non-crystalline Al₂O₃ with 7.2 surface OH groups per square nanometer, reaction O-H* + Ru(tmm)(CO)3 → O-Ru(CO)3(tmm·H)* (Ru(tmm)(CO)3 = tricarbonyl(trimethylenemethane)ruthenium) at a full inhibitor layer of butylphosphonic acid (bound by BuPO3H2 + OH* → PC4H10O3* + H2O; 5.4 per nm²), supercell area 1.11 nm², p_gas = 10 Pa / transition-state theory on rev-vdW-DF2//r²SCAN+rVV10 (remark: not checked against measurements; a structure isn't fully relaxed; from a constrained structure, not a true saddle; one patch of a glass that a learned potential made; the final products' energy is unknown; the reference layer relaxed to a lower form; the slab has a lower form; with estimated vibrations) / log10 of the net turnover frequency in s⁻¹ at 150 °C, neglecting competing reactions: -161.1 / log10 of the net turnover frequency in s⁻¹ at 250 °C, neglecting competing reactions: -130.6 / log10 of the net turnover frequency in s⁻¹ at 350 °C, neglecting competing reactions: -109.9
gas-phase reaction Ta(CH3)3Cl2 → Ta(CH3)Cl2 + C2H6 / rev-vdW-DF2//PBE0-D3(BJ) (remark: not checked against measurements; a ground state's spin is unsure) / reaction enthalpy at 298 K: 176.0 kJ mol⁻¹
amorphous Si₃₆F₈O₆₈ representing fluorosilicate glass (SiOF) with 7 at.% F, reaction Si-F + HBr → Si-Br + HF of one molecule with one Si-F bond, one representative site, reacting bond 1.58 Å, attacked Si coordinated by F (1.58 Å) and 3 O (1.60, 1.60, 1.63 Å), leaving F by 1 Si / rev-vdW-DF2 on r²SCAN+rVV10 geometries (remark: barely checked against measurements; the glass is a bond-switching model; probably about 0.2 eV too low, to judge by coupled cluster on molecules) / ETS (vs. free gas + empty glass): 1.58 eV / barrier height from the molecule's lowest-energy configuration adjacent to the bond: 1.67 eV
the reaction cyclo[CH(O)CHCHCHCHCH]* → C6H6* + O* on Mo(321) / RPBE//rev-vdW-DF2 / activation barrier relative to the adsorbed reactant: 0.20 eV
a 6-layer stack of InSe in AbbA BccB CaaC AbbA BccB CaaC stacking, sites lettered from the bottom, anions in capitals / rev-vdW-DF2 with spin-orbit coupling (remark: not checked against measurements) / VBM relative to the vacuum level above (at 0.12 of the way from Γ to K): -5.537 eV / layer 1 character of the valence-band maximum (bottom layer = 1): 7 % / layer 2 character of the valence-band maximum (bottom layer = 1): 16 % / layer 3 character of the valence-band maximum (bottom layer = 1): 24 % / layer 4 character of the valence-band maximum (bottom layer = 1): 25 % / layer 5 character of the valence-band maximum (bottom layer = 1): 18 %
non-crystalline SiO₂ with 4.1 surface OH groups per square nanometer, reaction O-H* + MoO2Cl2 → O-MoO2Cl* + HCl at a full inhibitor layer of pivalic acid (bound by tBuCOOH + OH* → C5H9O2* + H2O; 2.8 per nm²), simulation cell cross-section 1.45 nm² / HSE06-D3(BJ)//r²SCAN+rVV10 (remark: not checked against measurements; one patch of a glass that a learned potential made; the slab has a lower form) / TS energy relative to separated reactants: 0.02 eV / activation barrier relative to the adsorbed state: 0.72 eV / reaction energy before product desorption, relative to the separated reactants: -0.19 eV / reaction energy from the separated reactants to the separated products: -0.33 eV
solid Sn(C8H14NS2)2(Me)2 (C8H14NS2 has SMILES CN(C(=S)[S-])C1CCCCC1), molecular solid, space group: Pnma, formula units per primitive cell: 4 / rev-vdW-DF2 / density: 1.549 g/cm³ / shortest lattice parameter: 8.753 Å / lattice constant along the cell axis of intermediate length: 12.886 Å / longest unit-cell edge: 19.976 Å
ZnO (P63mc) with Mo on 2.78% of the Zn sites (1.2×10²¹ cm⁻³), periodic array of neutral dopants, at the undoped r2SCAN lattice, site symmetry 3m, no spin-orbit coupling / HSE06 on r²SCAN geometries (remark: this method missed its lab check) / BM shift (undoped host, RBA, same electron density n): 1.887 eV / rigid-band electron optical effective mass of the undoped host at equal carrier density: 0.533 m_0 / rigid-band unscreened plasma energy of the pristine host at equal electron density: 2.47 eV
the gas-phase dissociation HfCl3(OSiMe3) → HfCl3 + OSiMe3 / r²SCAN-D4//ωB97X-D3(BJ) (remark: not checked against measurements) / energy required to break the bond at T = 0 K: 6.02 eV
4H-SiC (P63mc), O on C's site next to a vacancy of Si, 4H polytype, charge +1, spin 3/2, on the hexagonal site of C and the quasi-cubic site of Si, about Cs symmetry, nucleus: Si with 4 C at 1.83 to 1.89 Å, 1.83 Å from the atom with the most spin, mean of 2 alike / DD-PBE0 on HSE06 geometries (remark: a state with opposed spins is lower; not HSE06's ground state) / N↑ − N↓ in the atom's Voronoi cell: 0.011 electrons
gaseous ZrF(OH)⁺, doublet, cation of: fluoro(hydroxo)zirconium / ωB97X-D3(BJ) / r(Zr-F): 1.855 Å / r(Zr-O): 1.847 Å / F–Zr–O valence angle: 114 degrees
the gas-phase reaction B(OMe)3 → B(OMe)2 + OMe / a collision-limit estimate on r²SCAN-D4//PBE0-D3(BJ) (remark: not checked against measurements) / log10 of the upper limit to the high-pressure-limit rate constant (s⁻¹) at 200 °C: -38.4 / log10 of the upper limit to the high-pressure-limit rate constant (s⁻¹) at 300 °C: -28.3 / log10 of the upper limit to the high-pressure-limit rate constant (s⁻¹) at 400 °C: -21.1
m-ZrO₂, substitutional niobium impurity at the zirconium site, most stable configuration of each charge state / HSE06 (remark: not checked against measurements) / relaxation volume at charge +1, Fermi level at the top of the valence band: -3.9 Å3 / V_rel (q = +1, EF = CBM): -4.5 Å3 / gradient of formation energy against tensile biaxial strain, (001) plane, charge +1, p-type limit (EF at VBM): 118 meV/% / dE_f/dε (uniaxial stress ∥ [100], tensile ε > 0, q = +1, EF = E_VBM): 60 meV/%
reaction RuO(Cp)* → RuO* + (Cp)* on Ru(10-11) / harmonic transition-state theory on rev-vdW-DF2 (remark: this method missed its lab check on barriers; DFT didn't follow the whole path) / log10 of the rate constant of the forward reaction in s⁻¹ at 200 °C: 5.8 / log10 of the rate constant of the forward reaction in s⁻¹ at 300 °C: 7.0 / log10 of the rate constant of the forward reaction in s⁻¹ at 400 °C: 7.9 / log10(k_rev/s⁻¹) at 300 °C, per site at unit coverages: 3.1
β-Si₃N₄(0001) with 6.0 OH/nm² and 6.0 NH/nm², reaction O-H* + HfCp2Cl2 → O-Hf(C5H5)Cl2* + CpH (HfCp2Cl2 = dichlorobis(cyclopentadienyl)hafnium), simulation cell cross-section 1.50 nm² / HSE06-D3(BJ)//r²SCAN+rVV10 (remark: not checked against measurements; the slab has a lower form) / reaction energy before product desorption, relative to the separated reactants: -0.72 eV / reaction energy from the separated reactants to the separated products: -0.58 eV / ΔE_des (gaseous product): 0.14 eV
clean Cu(111), I atom (in ISi; bonded to Si) of reacted SiI4 (split into ISi (on Cu) and 3 × I (on Cu)), at a coverage of 1.14/nm² / r²SCAN on r²SCAN+rVV10 geometries (remark: other products may be lower) / Q_Bader of I (ground state): -0.49 e
InAs (F-43m) at 6.25% Se occupancy of the As site (1.1×10²¹ Se atoms per cm³), neutral dopants in a periodic supercell, lattice constants fixed at the undoped r2SCAN+rVV10 values, without SOC / r²SCAN (remark: the same calculation in HSE06 missed its lab check; the sampled k-points may miss some valleys) / Fermi level relative to the valence band maximum: 1.555 eV / increase in the optical gap ΔEg,opt: 1.547 eV / electron optical mass: 0.256 m_0 / intraband plasma frequency: 2.44 eV
hexagonal La₂O₃, substitutional manganese impurity at the lanthanum site, most stable configuration of each charge state / DD-r²SCAN (remark: not checked against measurements) / relaxation volume at charge -1, Fermi level at the top of the valence band: -2.6 Å3 / V_rel (q = -1, EF = CBM): -3.1 Å3
InGaZnO4 (P2/m), Al on Zn's site next to interstitial O, Ga and Zn ordered in rows, charge -1, C1 symmetry / PBEsol at r²SCAN's lattice (remark: further local modes may be missing) / Al–O separation averaged over 2 neighbours of the defect's aluminum atom (84-site supercell, single-k-point sampling): 1.777 Å
bare TiN(100), reaction [C5H7O2]* + RuO4 → [C5H7O2]O2RuO2* at a full inhibitor layer of acetylacetone (enol) (bound by Hacac → C5H7O2* + ½ H2; 3.4 per nm²), 1.78 nm² cell, gas at 10 Pa / transition-state theory on r²SCAN+rVV10 (remark: not checked against measurements; each molecule is taken to wait as the bound ion; its electronic state is in doubt; the adsorbed precursor is ionized, so this holds only at about one per cell; with estimated vibrations) / lg(A/s⁻¹) for the forward reaction of the adsorbed reactant, T = 250 °C: 11.7 / log10 of the surface reaction rate constant relative to the adsorbed state, k in s⁻¹, T = 250 °C: 1.6
clean Si(100)-p(2×2) surface with asymmetric dimers, Cl atom (bonded to Si of the surface) of reacted SiCl2 (split into ClSi (on Si) and Cl (on Si)), at a coverage of 0.85/nm² / PBEsol ΔSCF on r²SCAN+rVV10 geometries (remark: its lab check passed, but had no case like this; other products may be lower) / BE(Cl 2p3/2) relative to E_vac of the surface prior to adsorption (single-line experimental calibration): 203.96 eV
loss of Cl⁺ from gas-phase ZrCl₂I⁺ leaving neutral ZrClI / ωB97M-V//ωB97X-D3(BJ) (remark: not checked against measurements) / ΔE of dissociation at 0 K: 10.45 eV
wurtzite AlN with Ca on 16.7% of the cation sites and Si on 16.7% of the cation sites, (0001) film at -2% biaxial strain, one quasi-random Al32Ca8Si8N48 cell / LDA (remark: not checked against measurements) / unit-cell edge length a: 3.099 Å / unit-cell edge c: 5.108 Å
zinc blende InP (F4̄3m), substitutional lanthanum impurity at the indium site, charge state 0, 1×10²⁰ defects per cm³ / r²SCAN + T-matrix and Boltzmann transport (remark: this method missed its lab check) / phonon thermal conductivity at 200 K: 28.0 W/(m K) / phonon thermal conductivity at 400 K: 16.3 W/(m K) / phonon thermal conductivity at 600 K: 11.4 W/(m K)
CFClI + F⁻ channel of DEA to gaseous CF₂ClI / ωB97M-V//ωB97X-D3(BJ) (remark: not checked against measurements) / thermochemical reaction threshold ΔE(0 K): 1.52 eV
a-InGaO (In:Ga = 1:5), O atom (bonded to 1 In and 2 Ga; 3.95 Å from the defect) at an O vacancy holding two H (charge +2; as one H on metal and a hydroxyl; the missing O was bonded to 1 In and 3 Ga; nearest metals Ga at 1.9 Å, Ga at 2.2 Å, Ga at 2.3 Å, In at 2.5 Å and Ga at 3.6 Å) / r²SCAN (remark: such values missed their lab check; a learned potential made the glass) / C_Q (e²qQ/h) of ¹⁷O: 4.17 MHz / asymmetry parameter of the nuclear quadrupole interaction: 0.51
Mg dopant on the Hf site at the 180° (010) domain wall in orthorhombic Pca2_1 Hf₀.₅Zr₀.₅O₂, cations ordered in alternating (001) layers, Pbca-type wall reversing the tetragonal pattern but keeping polar-layer registry, q = -2 defect on the (0, 0, 0) site of the paraelectric parent cell, one per 53 Å² of wall, switching path with O going through the cation plane / LDA on r²SCAN+rVV10 geometries (remark: not checked against measurements) / DW migration barrier, defect-free, same wall area: 0.766 eV
Zr substituting for Al at the 180° domain wall on (101̄0) in wurtzite AlN, zigzag IDB*, defect charge +1 e, 1 defect/185 Å² of domain wall / r²SCAN+rVV10 (remark: not checked against measurements; uncorrected for its images' field, which can attract the wall) / Eb to the domain wall (positive if attractive): 0.037 eV / magnitude of ΔE between the domains on either side of the wall: 0.000 eV
amorphous mixed oxide of indium, gallium and zinc in the atomic proportions 1:3:6, O atom (of a hydroxyl; neighbours Ga at 1.86 Å (which has 4 O), Zn at 1.91 Å (4 O); H at 1.005 Å; 1.0 Å from the defect) at interstitial H (charge +1; as a hydroxyl; nearest metals Zn at 2.4 Å, Ga at 2.5 Å, Zn at 2.6 Å, Zn at 2.8 Å and Zn at 2.9 Å) / LAK on r²SCAN geometries (remark: such values missed their lab check; a learned potential made the glass) / C_Q (e²qQ/h) of ¹⁷O: 5.70 MHz / asymmetry parameter of the nuclear quadrupole interaction: 0.82
amorphous HfO2 with 6.7 OH per nm², methoxo(methyl)bis(methylcyclopentadienyl)hafnium adsorbed, 1.19 nm² cell / transition-state theory on HSE06-D3(BJ)//r²SCAN+rVV10 (remark: not checked against measurements; one patch of a glass that a learned potential made) / Arrhenius parameter Ea of molecular desorption at 250 °C: 1.76 eV / log10 of the molecular desorption rate constant in s⁻¹ at 150 °C: -1.7 / log10 of the molecular desorption rate constant in s⁻¹ at 250 °C: 2.4 / log10 of the molecular desorption rate constant in s⁻¹ at 350 °C: 5.1 / log10 of the molecular desorption rate constant in s⁻¹ at 450 °C: 7.0
gas-phase reaction cyclo[C(CH3)(SiH3)CHCHCHCH] → cyclo[C(CH2)CHCHCHCH] + SiH4 / transition-state theory on ωB97M(2)//PBE0-D3(BJ) with Lindemann falloff (remark: the same calculation in ωB97M-V missed its lab check on main-group rates) / log10(k/s⁻¹) at 300 °C and 100 Pa N₂: -14.4
D022 Pd₃Nb (I4/mmm) / RPBE (remark: not checked against measurements) / product of bulk resistivity and electron mean free path for current along a, with constant mean free path: 11.6 ×10⁻¹⁶ Ω m² / (ρ₀λ)_c, constant mean free path: 20.4 ×10⁻¹⁶ Ω m² / product of bulk resistivity and electron mean free path, averaged over current directions, with constant mean free path: 13.6 ×10⁻¹⁶ Ω m²